[LAK on r2SCAN geometries] amorphous InGaZnO4 (cooled at 3 K/ps), O atom (bonded to 2 Ga and 1 Zn at 1.86 to 2.00 Å), defect-free, quenched sample 8 (remark: such values missed their lab check; a learned potential made the glass): quadrupole coupling C_Q of ¹⁷O = 4.93 MHz
[PBEsol on rescaled r2SCAN geometries] ZrN (space group Fm-3m), free-standing 1.19 nm thick (111) film, 9 atomic layers, both faces Zr-terminated, 300 K, current along [10-1] (remark: not checked against measurements): ballistic conductance per width = 10.1 G₀/nm, ballistic conductance per cross-sectional area = 0.664 ×10¹⁵ S/m², ratio to the bulk's ballistic conductance per area = 0.580, ratio to the bulk's conductivity (at the same constant relaxation time) = 0.207, share of the ballistic conductance in the majority spin channel = 46 %
[r2SCAN+rVV10] hydrogen-passivated Si(100)-2×1 surface with a single H on every dimer atom, Xe atom (no bond to the surface) of reacted XeF2 (split into Xe (with no bond to the surface) and 2 × F (on Si)), adsorbate coverage of 0.85 per nm² (remark: other products may be lower): height above the adsorbate-free surface's top heavy atom = 3.4 Å
[PBEsol on r2SCAN geometries] amorphous Ni50Zr50 with one added Ir atom, initially placed in the largest voids and relaxed, averaged over sites (remark: not checked against measurements; a learned potential made the glass): solution energy (against bulk Ir) = -1.04 eV, solution energy at the easiest hop's saddle (against bulk Ir) = -0.08 eV
[r2SCAN+rVV10] H-covered GaN(0001), reaction GeH4(g) + H* → GeH3* + H2(g) (exchange with a surface group; the molecule's H atom bonds to the surface group's H atom, and the rest of the molecule stays on the surface) at a surface Ga atom, H on three top atoms in four, 1.05 nm² cell (remark: not checked against measurements): activation barrier (from the adsorbed state) = 1.44 eV, transition-state energy (relative to the separated reactants) = 0.78 eV, reverse barrier (from the adsorbed products) = 1.47 eV
[r2SCAN+rVV10] bare AlN(10-10), band of the rock of CH3 bonded to Si (the 3rd highest in wavenumber of 3 such; one mode per cell) at the reacting site after the step SiMe3(NMe2) → SiMe3* + NMe2*, cell area 0.9 nm² (remark: the product may have lower forms): harmonic wavenumber = 785 cm-1
[scalar-relativistic LDA] neutral Mg atom interacting with a neutral Rb atom in vacuum, lowest potential curve found, separated-atom asymptote set to zero (remark: not checked against measurements): interaction energy (3 Å apart) = 0.197 eV, interaction energy (3.25 Å apart) = -0.048 eV, interaction energy (3.5 Å apart) = -0.170 eV
[B2GP-PLYP-D3(BJ)//ωB97X-D3(BJ)] the gas-phase dissociation GeF4(py) → GeF3(py) + F, py: pyridine (remark: not checked against measurements): bond dissociation energy at 0 K = 5.41 eV
[PBE0-D3(BJ)//ωB97X-D3(BJ)] reaction ReOCl2(g) + e⁻ → ReCl2⁺(g) + O⁻(g) + e⁻ (remark: not checked against measurements): thermochemical threshold energy at 0 K = 13.73 eV
[r2SCAN on r2SCAN+rVV10 geometries] a free-standing (001) film of 6 cation layers cut from polar orthorhombic (Pca21) Hf0.5Zr0.5O2, polar axis c, Hf and Zr in alternate planes, with 1 × (F⁻ added on the positive face and H⁺ added on the negative face) per 26 Å² cell (remark: not checked against measurements): surface energy (mean of both faces, relative to the crystal and free HF at 0 K) = 1.2 J/m², energy relative to the bulk monoclinic (P21/c) phase and free HF at 0 K = 381.4 meV per cation, energy of the crystal that it was cut from relative to the bulk monoclinic (P21/c) phase = 55.3 meV per cation
[r2SCAN with a full core hole] amorphous In-Ga-Zn oxide (In:Ga:Zn = 2:1:1), O atom (of those within 4 Å) whose 1s level changes most at an O vacancy (charge 0) (remark: such values missed their lab check; a learned potential made the glass; some sites may ionize in a larger cell; some sites include a lasting rearrangement of the glass): shift of the centroid of the O K-edge absorption (relative to the same atom without the defect, mean over 16 sites) = -0.02 eV, shift of the centroid of the O K-edge absorption (relative to the same atom without the defect, lowest of 16 sites) = -0.53 eV, shift of the centroid of the O K-edge absorption (relative to the same atom without the defect, highest of 16 sites) = 0.42 eV, scatter (1σ) of the shift of the centroid of the O K-edge absorption (over 16 sites) = 0.23 eV, shift of the centroid of the O K-edge absorption (relative to the same atom without the defect, mean over the 3 sites where it's bonded to 2 In and 1 Ga) = 0.20 eV, shift of the centroid of the O K-edge absorption (relative to the same atom without the defect, mean over the 4 sites where it's bonded to 2 In and 1 Zn) = -0.05 eV
[r2SCAN-D4//ωB97X-D3(BJ)] H-loss channel forming HOPHO2⁻ in DEA to gaseous H3PO3, parent molecule: phosphonic acid (remark: not checked against measurements): thermochemical threshold energy at 0 K = 0.62 eV
[DFT-r2SCAN] antipolar orthorhombic (Pbca) ZrO2 with Y on 6.25% of the cation sites, Gd on 6.25% of the cation sites and compensating vacancies on 3.12% of the O sites, stress-free, one quasi-random Zr28Y2Gd2O62 cell (remark: not checked against measurements; a more distorted form of the stress-free polar phase is lower): energy relative to the polar Pca21 phase = -15.4 meV per formula unit
[r2SCAN+rVV10] Si0.5Ge0.5(100)-(2×1), with one H on each dimer atom, etch step (*Ge)2Si(OH)2 + H2O(g) + H2O(g) → (*Ge)Si(OH)3 + *GeH + H2O(g) (H2O breaking the Si-Ge back bond, with a second H2O as the proton's relay; once the site has reacted with 1 H2O), at the Si that starts bonded to O at 1.64, O at 1.65, Ge at 2.38 and Ge at 2.39 Å, whose 2.38 Å bond breaks, 1.22 nm² cell (remark: its k-points omit Γ, so the gap may be too wide; one random arrangement of the alloy): highest occupied level of the slab (before the step, relative to vacuum) = -4.93 eV, lowest unoccupied level of the slab (before the step, relative to vacuum) = -3.27 eV, highest occupied level of the slab (after the step, with any gaseous product gone, relative to vacuum) = -5.16 eV, lowest unoccupied level of the slab (after the step, with any gaseous product gone, relative to vacuum) = -3.41 eV
[r2SCAN + Boltzmann transport with electron-phonon scattering] C49 zirconium disilicide, with b the longest axis and c the shortest (remark: this method missed its lab check on Hall coefficients for a constant mean free path; so anisotropic that a polycrystal's value can lie far from the mean): ordinary weak-field Hall coefficient at 295 K (negative if electron-like) (field along a) = -15.9 ×10⁻¹⁰ m³/C, ordinary weak-field Hall coefficient at 295 K (negative if electron-like) (field along b) = 0.275 ×10⁻¹⁰ m³/C, ordinary weak-field Hall coefficient at 295 K (negative if electron-like) (field along c) = -21.5 ×10⁻¹⁰ m³/C, ordinary weak-field Hall coefficient at 295 K (negative if electron-like) (averaged over directions) = -12.4 ×10⁻¹⁰ m³/C, phonon-limited Hall mobility at 295 K (from the means over directions) = 75 cm²/(V s)
[r2SCAN+rVV10] one Rh atom on suspended single-layer 1T-PtS2 with a closest-spaced pair of V_S, one per face, in its adsorbed configuration (remark: this method missed its lab check): distance from the sheet's mid-plane = 1.48 Å
[ωB97M-V/C-PCM//B3LYP-D4 with no outer waters and a literature proton hydration energy] the aqueous half-reaction [RuF3(H2O)3] + e⁻ ⇌ [RuF3(H2O)3]⁻ (remark: the same calculation in ωB97M-V/SMD missed its lab check): standard reduction potential vs SHE = -0.50 V
[DFT-r2SCAN] a-InGaZnO (In:Ga:Zn = 1:1:4), O atom (bonded to 1 In, 1 Ga and 2 Zn; 3.19 Å from the defect) at an O vacancy (charge 0; the missing O was bonded to 1 In and 3 Zn; nearest metals Zn at 1.5 Å, Zn at 1.7 Å, Zn at 1.8 Å, In at 2.3 Å and Zn at 3.3 Å) (remark: not checked against measurements; a learned potential made the glass; with the core hole its sign may differ): initial-state O 1s binding-energy shift (relative to its element's mean in the defect-free film) = -0.06 eV, initial-state O 1s binding-energy shift (relative to the same atom without the defect) = 0.12 eV
[RPBE//rev-vdW-DF2] Rh(C2H4)2Cp adsorbed on Rh(211) precovered with 15.7 H per nm², surface cell area 1.78 nm² (remark: the same calculation in rev-vdW-DF2 missed its lab check on clean surfaces; it binds differently on the clean surface): change in adsorption energy from the clean surface (positive if weaker) = 1.08 eV
[r2SCAN on HSE06 geometries] β-Si3N4 (space group P63/m), P on Si's site next to interstitial H, charge +1, spin 1/2, about C1 symmetry, nucleus: N with 3 Si at 1.73 to 1.75 Å, 2.41 Å from the atom with the most spin (remark: this charge is never the stable one; in a test radical the isotropic part was over 25% off the all-electron value): isotropic ¹⁴N hyperfine coupling a = 7.06 MHz, axial ¹⁴N hyperfine coupling b (A∥ = a + 2b) = 3.22 MHz
[PBE0-D3(BJ)/SMD//B3LYP-D4] the aqueous cleavage of the Si-O bond of Si(OH)2-O in the ring Si(OH)2O(Si(OH)2O)3 (a cluster model of SiO2) by water (helped by H3PO4), 3 further explicit waters, etchant at 1 mol/L, an alternative to the lowest path found, associative path (remark: this method missed its lab check): Gibbs energy barrier at 25 °C (largest rise from the reactants or any minimum reached first) = 97.2 kJ/mol
[transition-state theory on r2SCAN+rVV10] amorphous HfO2 surface with an OH density of 6.7 nm⁻², RuO4 adsorbed, A = 1.19 nm², P = 10 Pa (remark: not checked against measurements; a structure isn't fully relaxed; one patch of a glass that a learned potential made): log10 of the equilibrium fractional coverage by the intact molecule, ignoring reactions (250 °C) = -3.8
[LAK on r2SCAN geometries] amorphous In-Zn-O with In:Zn = 1:1, O atom (bonded to 3 In and 2 Zn at 2.16 to 2.40 Å), quenched, defect-free, sample ID 4 (remark: such values missed their lab check; a learned potential made the glass; the sign means little, as η is near 1): quadrupole coupling C_Q of ¹⁷O = -1.63 MHz
[DFT-HSE06] Si dangling bond with two Si and one O back bonds near the interface of Si(001) with a ZrO2/SiO2 stack, 0.5 Å deep in Si, interface 4, bottom Si(001)/SiO2 interface (remark: one site in one model; this method failed its lab check): transition level above valence band of Si (+1/0) = 0.26 eV, transition level below conduction band of Si (+1/0) = 0.87 eV, transition level above valence band of amorphous ZrO2 (+1/0) = 3.55 eV, transition level below conduction band of amorphous ZrO2 (+1/0) = 1.51 eV, transition level above valence band of amorphous SiO2 (+1/0) = 4.02 eV, transition level below conduction band of amorphous SiO2 (+1/0) = 3.45 eV